| crystal | case | method | remark | core-level Br 3d5/2 binding-energy shift (relative to Br bonded to Ta in gaseous TaBr5, a mean over 5 such atoms) [eV] |
|---|---|---|---|---|
| α-cristobalite SiO2(101) with 4.9 single silanols per nm² | Br atom (bonded to Ta; Br-Ta 2.40 Å) of intact adsorbed TaBr5, coverage 0.61 per nm² | PBEsol ΔSCF on r2SCAN+rVV10 geometries | not checked against measurements | -0.73 |